compound; symmetry; system; functional; remark; result
hcp Ru(10-10) with 16.3 O atoms per nm², deposited at random and annealed; -; mean of 2 samples, cut with its top layer 0.78 Å above the next, 92 Å² surface cell; PBEsol + Boltzmann transport; the same calculation in r2SCAN missed its lab check; "surface diffuseness 1 − p (0 = fully specular) 0.774; dρ/d(1/t) per surface in the thick-film limit, averaged over transport directions 5.25 μΩ cm nm; (ρ_film − ρ0)·t/2 for a thick film with two identical surfaces, j ∥ [1-210] 7.10 μΩ cm nm; (ρ_film − ρ0)·t/2 for a thick film with two identical surfaces, j ∥ [0001] 3.40 μΩ cm nm"
CCHC(CHC)CHC adsorbed on Co(0001); -; -; rev-vdW-DF2; this method missed its lab check; formation energy (reference species: CH4(g), H2(g)) 8.27 eV
otherwise clean 2×1 surface of fully strained Si0.5Ge0.5(001) on Si, in-plane strain −2.0%; -; "reaction SiH3* → SiH2* + H* (decomposition of an adsorbed fragment; the group's H moves to a surface Si atom that is three or more bonds from its site, and its Si atom bonds to a surface Ge atom that is two bonds from its site) at the two atoms of one dimer (Si-SiH3 and Si-H), 2.36 nm² slab cell"; rev-vdW-DF2//r2SCAN+rVV10; "not checked against measurements; a state with two lone dangling bonds may have a lower, spin-polarized form; one random arrangement of the alloy; the reference surface relaxed to a lower form"; energy change of the reaction 0.19 eV
tetragonal strontium titanate; I4/mcm; Al substitutional on Ti, charge 0, spin 1/2, about C1 symmetry, nucleus: O with 2 Ti at 1.91 to 2.04 Å and 2 Sr at 2.65 to 2.73 Å, 2.72 Å from the atom with the most spin; r2SCAN on HSE06 geometries; "this charge is never the stable one; some of the distortion may be the host's own; in a test radical the isotropic part was over 25% off the all-electron value"; "a_iso(¹⁷O) -10.3 MHz; ¹⁷O anisotropic HFCC A_aniso (A∥ = A_iso + 2A_aniso) -11.2 MHz"
Ir (iridium); Fm-3m; random distribution of interstitial carbon, mean over directions with stationary atoms, 2.9 defects for every 100 sites of the host lattice; r2SCAN + Kubo-Greenwood on PBEsol geometries; "not checked against measurements; spin-orbit coupling, which is left out, would probably raise it"; "residual resistivity ρ0 6.2 μΩ-cm; residual resistivity per unit defect concentration 2.1 μΩ cm per % of sites"
BN; F-43m; La on B's site; r2SCAN; -; "unpaired-electron count n_unp at a net charge of +2 0.0; unpaired-electron count n_unp at a net charge of +1 1; unpaired-electron count n_unp at a net charge of 0 0.0; La local moment for q = +1 (PAW sphere) 0.18 μ_B"
hydroxyl-covered wurtzite-type ZnO(0001) bearing 5.6 bridge-bonded OH groups per square nanometer; -; "surface O atom (bonded to Zn, and to Si of the adsorbate; accepting an H bond from O; 0.7 Å above the adsorbate-free surface's top heavy atom) beside reacted SiCl4 (split into Cl3Si (on O) and Cl (on Zn)), at a coverage of 0.92/nm²"; r2SCAN ΔSCF on r2SCAN+rVV10 geometries; "its lab check passed, but had no case like this; the slab has an unscreened polarization field; the slab's own field lowers the top's lines by roughly 0.2 eV against the substrate's; other products may be lower"; "BE(O 1s) relative to E_vac of the surface prior to adsorption (single-line experimental calibration) 534.31 eV; O 1s chemical shift referenced to the substrate's own O 1s line 1.03 eV; initial-state term of ΔEB(O 1s) relative to the substrate line 0.10 eV"
bare, unpassivated (110) RuAl; -; "C atom (bonded to H and 2 C, and to Ru of the surface; one of 4 alike) of intact adsorbed CpH, at a coverage of 1.00/nm²"; RPBE ΔSCF on r2SCAN+rVV10 geometries; not checked against measurements; core-level C 1s binding-energy shift (relative to C bonded to H and 2 C in gaseous CpH, 1.35 and 1.50 Å from its heavy neighbours, after adding the adsorbate-free surface's work function) -1.64 eV
fcc Rh(100) with a thin melt-quenched Ti overlayer; -; 26 atoms/nm² layer, averaged over 2 samples, 116 Å² surface cell; r2SCAN; "a learned potential made the layer; the samples are probably one ordered structure"; mean interatomic distance of bonded Rh–Ti pairs linking added atoms and substrate 2.69 Å
gaseous GaF3(NCMe); -; NCMe: acetonitrile; PBE0-D3(BJ); -; "Ga-L bond length (L bound through F) 1.742 Å; Ga-L bond length (L bound through N) 2.044 Å; central Ga atomic charge from intrinsic atomic orbitals 1.47 e; Bader partial charge on the Ga centre 2.09 e"
bixbyite In2O3; Ia-3; C on O's site next to C on O's site, charge +2, C2 symmetry; HSE06 at r2SCAN's lattice; -; length of the defect's C-C bond 1.250 Å
bare Mo(110); -; N,N-dimethylaniline adsorbed, 1.12 nm² cell; optB88-vdW//r2SCAN+rVV10; not checked against measurements; molecular adsorption energy, E(surface + molecule) − E(surface) − E(molecule) -3.03 eV
ordered Hf0.5Zr0.5O2; Pc; Ti substitutional on Hf next to the H interstitial, ordered alloy, ground-state structure in each charge state; HSE06; "the supercell may bias an open shell's anisotropy; not checked against measurements"; "lowest eigenvalue of the elastic dipole tensor in charge state 0 (positive for lattice expansion) -3.2 eV; intermediate eigenvalue of the elastic dipole tensor in charge state 0 (positive for lattice expansion) -0.3 eV; maximum eigenvalue of the elastic dipole tensor Pij for q = 0 (positive = expansive) 2.3 eV"
CdI2-type hafnium disulfide; -; Nb substitutional on Hf; r2SCAN+rVV10 with HSE06 band edges; this method missed its lab check on levels; "ZPL position for hole capture by a center of charge 0 1.11 eV; structural relaxation energy after a defect of charge 0 captures a hole 0.32 eV; average vibrational quantum for hole capture by a center of charge 0 35 meV; lower bound on the Huang–Rhys factor S for hole capture in charge state 0 9.4; ΔEb (classical, nonradiative hole capture, q = 0) 0.48 eV; free-to-bound emission linewidth at 300 K (hole capture in charge state 0) 0.33 eV"
gaseous CoOF2⁻; -; quintet, anion of: difluorooxocobalt; ωB97X-D3(BJ); -; "Hirshfeld charge of the cobalt atom 0.33 e; Hirshfeld charge of the oxygen atom -0.49 e; Hirshfeld atomic charge of each F -0.42 e; Hirshfeld spin population ρ_spin(Co) 2.91; Hirshfeld spin population ρ_spin(O) 0.82; Hirshfeld atomic spin population of each F 0.14"
In impurity at the Σ9 (221)[1-10] symmetric tilt grain boundary in face-centered cubic Cu; -; most stable site, solute coverage of 1 atom per 0.77 nm²; r2SCAN; -; "distance between the indium solute and its closest copper neighbor 2.46 Å; Bader charge of the In solute 0.49 e; volume of the Voronoi polyhedron around the In solute 14.2 Å3"
gaseous PH2Cl; -; name: chlorophosphine; binary-encounter-Bethe (BEB) theory on Hartree-Fock orbitals with an ωB97M-V threshold; not checked against measurements; "kiz (Maxwellian, Te = 2 eV) 1.8e-16 m³/s; kiz (Maxwellian, Te = 3 eV) 1.6e-15 m³/s; kiz (Maxwellian, Te = 5 eV) 1.1e-14 m³/s; kiz (Maxwellian, Te = 10 eV) 5.5e-14 m³/s"
model native oxide of Cu: Cu2O(100), bridging OH coverage 5.6 per nm²; -; "reaction O-[C6H11]* + Hf(NMe2)4 → O-Hf(NMe2)3* + [C6H11]NMe2 (Hf(NMe2)4 = tetrakis(dimethylamido)hafnium) at a full inhibitor layer of 3-hexyne (bound by hexyne + H* → C6H11*; 2.8 per nm²), lateral cell area: 1.43 nm²"; optB88-vdW//r2SCAN+rVV10; "not checked against measurements; a higher saddle may lie on the way; from a constrained structure, not a true saddle"; "ΔETS (vs. separated reactants) 2.67 eV; activation barrier from the adsorbed state 3.45 eV"
zinc-blende gallium arsenide; F-43m; Al interstitial, in the energetically most favorable arrangement on its migration route; HSE06; "a rival form or path lies close; the same calculation in r2SCAN missed its lab check"; "min eig(Pij), elastic dipole tensor, q = +1, EF − E_VBM = 0 (positive for expansion) 8.1 eV; intermediate principal value of the force dipole tensor (elastic dipole, positive for dilation of the crystal) in the +1 charge state, EF at the valence band top 9.6 eV; P_max(q = +1, EF = E_VBM), largest eigenvalue of the elastic dipole tensor (positive = expansion) 9.6 eV"
gas-phase dissociative ionization e⁻ + GaMe(NMe3) → Ga(NMe3) + CH3⁺ + 2 e⁻; -; -; B2GP-PLYP-D3(BJ)//ωB97X-D3(BJ); not checked against measurements; thermochemical threshold at 0 K 12.36 eV
ScCp3 adsorbed on α-cristobalite SiO2(101) with 4.9 single silanols per nm²; -; molecularly adsorbed at 0.61 per nm²; r2SCAN+rVV10; partly dissociated, with a bond stretched by over 18%; "q_ads (Bader, net) 0.04 e; adsorption-induced vacuum level shift 0.03 eV"
CH4 adsorbate on a bare m-HfO2(-111) slab; -; molecularly adsorbed at 0.76 per nm²; r2SCAN+rVV10; -; "q_ads (Bader, net) 0.01 e; adsorption-induced vacuum level shift -0.17 eV"
underdense amorphous InGaZnO4 of density 4.75 g/cm³; -; "Ga atom (neighbours O at 1.85, 1.88 and 1.90 Å; H at 1.53 Å; nearest metal Ga at 2.97 Å; 1.53 Å from the defect) at interstitial H (charge -1; as H on metal; nearest metals Ga at 1.5 Å, In at 3.0 Å, Ga at 3.2 Å, Ga at 3.4 Å and Ga at 3.5 Å)"; HSE06 ΔSCF on r2SCAN geometries; "not checked against measurements; a learned potential made the glass; usually not the lowest form at this charge; without the cell's charged background, about 0.2 eV higher per unit of positive charge"; ΔEB(Ga 2p) with respect to the pristine-film Ga average -0.41 eV
coincidence interface of Al3Sc(111) with N-terminated wurtzite AlN(000-1); -; 4:13 surface unit cells, twist angle 13.9°, in-plane strain in AlN of 3.2% and 3.2%; r2SCAN+rVV10; "the same calculation in r2SCAN missed its lab check; an idealized interface; a lower structure may exist; depends a little on the partner's thickness"; thermodynamic work of adhesion 3.48 J/m²
Ge on Zn's site with added H near the interface of amorphous Al2O3 on amorphous InGaZn4O7; -; 2.3 Å into the amorphous InGaZn4O7 from interface 1; HISS; "one site in one model; a metastable level in HSE06; includes a wider rearrangement of the stack; the same calculation in HSE06 missed its lab check"; +2/+1 trap level above the valence band edge of amorphous InGaZn4O7 1.81 eV
AlCpI2 adsorbed on Al-terminated Al3Ta(110); -; -; RPBE//rev-vdW-DF2; the same calculation in rev-vdW-DF2 missed its lab check; "adsorbate binding energy (negative = attractive) -1.15 eV; formation energy (reference phases: Al(s), CH4(g), HI(g), H2(g)) 3.47 eV"
a-Si3N4 with 4.3 NH2/nm² and 4.3 NH/nm²; -; "MoO2Cl2 adsorbed on a full inhibitor layer of 1,2-ethanedithiol (bound by ethanedithiol + NH2* → C2H5S2* + NH3; 3.4 per nm²), lateral cell area: 1.16 nm²"; rev-vdW-DF2//r2SCAN+rVV10; "not checked against measurements; one patch of a glass that a learned potential made; the reference layer relaxed to a lower form; the slab has a lower form"; molecular adsorption energy, E(surface + molecule) − E(surface) − E(molecule) -0.54 eV
amorphous In-Ga-Zn-O (In:Ga:Zn = 4:1:1); -; O atom (neighbours Zn at 1.93 Å (which has 4 O), Zn at 1.94 Å (4 O), In at 2.01 Å (5 O), Zn at 2.16 Å (5 O)), defect-free quenched configuration #1; r2SCAN; "not checked against measurements; a learned potential made the glass"; initial-state oxygen 1s core-electron binding energy minus its mean value in the film without defects -0.08 eV
B2 PdIn; -; grain-boundary-free, perfectly rough surfaces (p = 0), orientationally averaged; r2SCAN + SOC + a Boltzmann size-effect model; "not checked against measurements; its bulk resistivity comes from a calculation that missed its lab check"; "film resistivity ρ at t = 5 nm, T = 295 K 19.3 μΩ-cm; film resistivity ρ at t = 10 nm, T = 295 K 15.0 μΩ-cm; film resistivity ρ at t = 20 nm, T = 295 K 12.6 μΩ-cm; film resistivity ρ at t = 50 nm, T = 295 K 11.3 μΩ-cm"
wurtzite BeO with Mg on 4.17% of the cation sites; -; stress-free, one quasi-random Be46Mg2O48 cell; r2SCAN; not checked against measurements; "a-axis length 2.717 Å; cell length c 4.400 Å"
vacuum-separated ZrO2 (001) slab containing 8 cation planes and constructed from the tetragonal structure (space group P42/nmc); -; indexed with a = 3.6 Å, b = 3.6 Å, c = 5.2 Å, coverage of 2 H2O per 26 Å² on each surface; HSE06 on r2SCAN+rVV10 geometries; "not checked against measurements; it may have no barrier to the lower form; sensitive to the arrangement of H; only metastable"; "magnitude of the vacuum-level offset between the two faces 0.01 eV; IE shift vs. bare film (from bulk Ev, avg. of both faces) -1.32 eV"
β-Ga2O3 (space group C2/m) doped with 1.6×10²¹ cm⁻³ La (4.17% substitution on the Ga sublattice); -; periodic neutral impurity centers of C1h symmetry, 6 O in the first coordination shell, pristine r2SCAN lattice vectors, non-SOC calculation; r2SCAN; not checked against measurements; Ω_cell × rms electron–dopant matrix element Mkk′ for k and k′ 0.67 Å⁻¹ apart at 1.21 eV from the band edge 44 eV Å³